Simulation summary

According to PBEsol, Pd on the Au site in Au1 Cu1 Mg1 Y1 in F-43m (site fraction 1/8) has an energy of substitution of 0.1 eV. At the r2SCAN+D3(BJ) level, Br on the Te site (3-fold site) in delta-Sb<sub>2</sub>Te (site fraction 1/12) shows an energy of substitution of -0.1 eV. According to SG4, Mo3 Sb1 in Pm-3n has a bulk modulus of 243 GPa. At the mTASK level, Hg1 Mg1 Se3 Zn1 in P3m1 shows a theoretical largest E<sub>g</sub> near the Fermi energy of 1.502 eV and a theoretical highest occupied to lowest unoccupied eigenvalue gap of 1.502 eV. At the LDA level, Zr on the Sc site in Au2 Rh1 Sc1 in P4/mmm (site fraction 1/8) (remark: doubtful: it includes the strain energy of another functional's geometry) shows an energy of substitution of 0.8 eV. According to vdW-DF2, Tl2Pd3Se4 in Fmmm (remark: doubtful: it includes the strain energy of another functional's geometry) has a formation energy from the elements of -0.3 eV per atom. According to r2SCAN, Sn substituting for Al (4-fold site) in Ba5InAl5 in P-6m2 (1 in 15) has a DOS near E<sub>F</sub> (about ±0.4 eV) of 0.597 states/eV per atom. At the PBEsol+DMFT level, Co2 Mn1 Ni12 in C2/m shows a largest screened d-shell local moment in the paramagnetic phase of 3.118 μB and a largest instantaneous d-shell magnetic moment of 3.396 μB.